Computed values

[PBEsol] Ge1 O8 Si2 Sn1 in Pmmm: D_calc = 5.535 g cm⁻³, mean nearest-neighbor separation = 1.834 Å, unit-cell parameter a = 2.869 Å, b-axis length = 6.231 Å, cell length c = 6.300 Å, average nearest-neighbor distance around Ge (CN = 6) = 1.887 Å
[r2SCAN] Al1 As4 Ga2 In2 Sb1 in Cm: D_calc = 5.191 g cm⁻³, mean nearest-neighbor separation = 2.508 Å, unit-cell parameter a = 13.90 Å, b-axis length = 4.198 Å, cell length c = 10.28 Å, β angle of the conventional unit cell = 119.4 degrees
[PBE+D3(BJ)] SbInSe2Te in Cm: D_calc = 6.375 g cm⁻³, mean nearest-neighbor separation = 2.841 Å, unit-cell parameter a = 19.04 Å, b-axis length = 4.075 Å, cell length c = 7.070 Å, β angle of the conventional unit cell = 97.28 degrees
[LDA] SnCN2H5I2Br in Pm: D_calc = 3.723 g cm⁻³, mean nearest-neighbor separation = 1.616 Å, unit-cell parameter a = 5.757 Å, b-axis length = 6.283 Å, cell length c = 6.140 Å, β angle of the conventional unit cell = 92.46 degrees
[r2SCAN] Al1 Ga1 P2 in Cm: D_calc = 3.226 g cm⁻³, mean nearest-neighbor separation = 2.366 Å, unit-cell parameter a = 6.695 Å, b-axis length = 11.60 Å, cell length c = 6.695 Å, β angle of the conventional unit cell = 109.5 degrees
[r2SCAN] Ta8NbWC10 in P2/m: D_calc = 13.82 g cm⁻³, mean nearest-neighbor separation = 2.221 Å, unit-cell parameter a = 5.460 Å, b-axis length = 3.151 Å, cell length c = 13.01 Å, β angle of the conventional unit cell = 98.04 degrees
[PBEsol] Ag1 In3 Na2 S6 in C2/m: D_calc = 4.755 g cm⁻³, mean nearest-neighbor separation = 2.655 Å, unit-cell parameter a = 6.548 Å, b-axis length = 11.33 Å, cell length c = 6.847 Å, β angle of the conventional unit cell = 108.2 degrees
[PBE] Pb4 Se1 Te3 in Pm-3m: D_calc = 7.829 g cm⁻³, mean nearest-neighbor separation = 3.246 Å, unit-cell parameter a = 6.493 Å, average nearest-neighbor distance around Se (CN = 6) = 3.246 Å, average nearest-neighbor distance around Te (CN = 6) = 3.246 Å
[PBE] Cl3 I1 Tl2 Zn1 in P2_1: D_calc = 4.764 g cm⁻³, mean nearest-neighbor separation = 2.600 Å, unit-cell parameter a = 7.214 Å, b-axis length = 7.928 Å, cell length c = 9.235 Å, β angle of the conventional unit cell = 111.0 degrees
[PBEsol] Hf1 Mg2 O6 Ti1 in P4mm: D_calc = 4.779 g cm⁻³, mean nearest-neighbor separation = 1.922 Å, unit-cell parameter a = 5.387 Å, cell length c = 4.442 Å, average nearest-neighbor distance around Mg (CN = 12) = 2.697 Å
[PBE] L12 Pd3Pt: D_calc = 13.94 g cm⁻³, mean nearest-neighbor separation = 2.788 Å, unit-cell parameter a = 3.943 Å, average nearest-neighbor distance around Pt (CN = 12) = 2.788 Å, average nearest-neighbor distance around Pd (CN = 12) = 2.788 Å
[PBE] chalcopyrite cadmium tin phosphide in I-42d: D_calc = 4.646 g cm⁻³, mean nearest-neighbor separation = 2.561 Å, unit-cell parameter a = 5.979 Å, cell length c = 11.72 Å, average nearest-neighbor distance around P (CN = 4) = 2.572 Å; vs measured: density 4.85 g/cm³ (chalcopyrite, 298 K, X-ray), a = 5.902, c = 11.514 Å (chalcopyrite)
[PBEsol] Hf4Zr3Al in P-6m2: D_calc = 9.984 g cm⁻³, mean nearest-neighbor separation = 3.056 Å, unit-cell parameter a = 6.244 Å, cell length c = 4.998 Å, average nearest-neighbor distance around Zr (CN = 12) = 3.106 Å, average nearest-neighbor distance around Al (CN = 12) = 3.087 Å
[PBEsol] Al1 Co2 In1 Sb2 Zr12 in P-6: D_calc = 7.247 g cm⁻³, mean nearest-neighbor separation = 2.760 Å, unit-cell parameter a = 7.868 Å, cell length c = 6.829 Å, average nearest-neighbor distance around Al (CN = 9) = 2.939 Å, average nearest-neighbor distance around In (CN = 9) = 2.991 Å
[PBEsol] Ge5 Si1 Ta3 in C2: D_calc = 11.07 g cm⁻³, mean nearest-neighbor separation = 2.624 Å, unit-cell parameter a = 4.916 Å, b-axis length = 8.507 Å, cell length c = 6.703 Å, β angle of the conventional unit cell = 90.08 degrees
[PBEsol] hafnium titanate in P321: D_calc = 3.104 g cm⁻³, mean nearest-neighbor separation = 1.857 Å, unit-cell parameter a = 5.976 Å, cell length c = 10.04 Å, average nearest-neighbor distance around Hf (CN = 4) = 1.931 Å; vs measured: HfTiO4 (Pbcn): density 7.21 g/cm³
[PBE] Ag1 Au5 In2 O4 in Pm: D_calc = 9.549 g cm⁻³, mean nearest-neighbor separation = 2.100 Å, unit-cell parameter a = 5.159 Å, b-axis length = 7.538 Å, cell length c = 6.200 Å, β angle of the conventional unit cell = 91.04 degrees
[PBEsol] Cs4Ag3AuO4 in Fmm2: D_calc = 5.894 g cm⁻³, mean nearest-neighbor separation = 2.328 Å, unit-cell parameter a = 6.138 Å, b-axis length = 14.19 Å, cell length c = 14.45 Å, average nearest-neighbor distance around Au (CN = 2) = 2.012 Å
[LDA] Ga3B3AsSb5 in Cm: D_calc = 5.979 g cm⁻³, mean nearest-neighbor separation = 2.287 Å, unit-cell parameter a = 20.27 Å, b-axis length = 3.909 Å, cell length c = 6.866 Å, β angle of the conventional unit cell = 109.1 degrees
[r2SCAN] HfSiO4 in I41md: D_calc = 7.351 g cm⁻³, mean nearest-neighbor separation = 1.803 Å, unit-cell parameter a = 6.396 Å, cell length c = 5.976 Å, average nearest-neighbor distance around Hf (CN = 6) = 2.059 Å, average nearest-neighbor distance around Si (CN = 6) = 1.841 Å; vs measured: HfSiO4 (zircon type (hafnon), I41/amd): density 6.95 g/cm³ (synthetic)
[PBE] Al1 Ga2 In3 N6 in C2/m: D_calc = 7.381 g cm⁻³, mean nearest-neighbor separation = 2.172 Å, unit-cell parameter a = 5.462 Å, b-axis length = 9.450 Å, cell length c = 5.498 Å, β angle of the conventional unit cell = 109.4 degrees
[PBEsol] As1 Ca6 N1 Sb2 in Fm-3m: D_calc = 3.588 g cm⁻³, mean nearest-neighbor separation = 2.660 Å, unit-cell parameter a = 10.20 Å, average nearest-neighbor distance around N (CN = 6) = 2.380 Å, average nearest-neighbor distance around As (CN = 6) = 2.719 Å